Calculated properties

1. single Cu adatom on Cu(100) with a 3:1 Cu:Sb mixed surface layer: PBEsol (remark: not checked against measurements; the adatom is metastable, as it's lower once it enters or rearranges the surface; the added element's arrangement is assumed) hopping diffusion barrier in the easiest direction 0.453 eV, barrier for exchange with a surface atom 0.276 eV
2. Mo_1 on Rh(110): RPBE (remark: the same calculation in r2SCAN+rVV10 missed its lab check on barriers; the adatom is metastable, as it's lower once it enters or rearranges the surface) hopping diffusion barrier in the easiest direction 0.360 eV, hopping diffusion barrier in the second easiest direction 1.665 eV, barrier for exchange with a surface atom 0.350 eV
3. Pt_1 on Ni(110): RPBE (remark: the same calculation in r2SCAN+rVV10 missed its lab check on barriers) hopping diffusion barrier in the easiest direction 0.515 eV, hopping diffusion barrier in the second easiest direction 1.497 eV, barrier for exchange with a surface atom 0.484 eV
4. single iridium adatom on a pseudomorphic ruthenium monolayer on iridium (111): RPBE (remark: not checked against measurements; the added element's arrangement is assumed) hopping diffusion barrier in the easiest direction 0.522 eV
5. lone Mo adatom on the Ge-alloyed W(110) surface, with Ge in 25% of top-layer sites: r²SCAN+rVV10 (remark: not checked against measurements; the adatom is metastable, as it's lower once it enters or rearranges the surface; the added element's arrangement is assumed) hopping diffusion barrier in the easiest direction 0.869 eV, barrier for exchange with a surface atom 0.285 eV
6. isolated Pd atom adsorbed on the bare Ta termination of θ-TaN(0001): RPBE (remark: the same calculation in r2SCAN+rVV10 missed its lab check on barriers) hopping diffusion barrier in the easiest direction 0.346 eV
7. isolated B adatom on the bare TiN(100) surface: rev-vdW-DF2 (remark: the same calculation in r2SCAN+rVV10 missed its lab check on barriers) hopping diffusion barrier in the easiest direction 1.116 eV
8. a single Cu adatom on Ta(110) with Pb in a quarter of its top layer: RPBE (remark: not checked against measurements; the added element's arrangement is assumed) hopping diffusion barrier in the easiest direction 0.784 eV, barrier for exchange with a surface atom 0.735 eV
9. single Si atom adsorbed on monolayer 1T-HfS2: HSE06//r²SCAN+rVV10 (remark: the same calculation in r2SCAN+rVV10 missed its lab check on barriers; the program warned about an electronic state; may depend on the cell and k-mesh) hopping diffusion barrier in the easiest direction 0.529 eV
10. a single Ru adatom on Re(0001): r²SCAN+rVV10 (remark: this method missed its lab check on barriers) hopping diffusion barrier in the easiest direction 0.512 eV
11. a single Au adatom on Ru(0001), with a full layer of H in fcc hollows: r²SCAN+rVV10 (remark: this method missed its lab check on barriers) hopping diffusion barrier in the easiest direction 0.291 eV
12. W_1 on Mo(110): r²SCAN+rVV10 (remark: this method missed its lab check on barriers) hopping diffusion barrier in the easiest direction 0.713 eV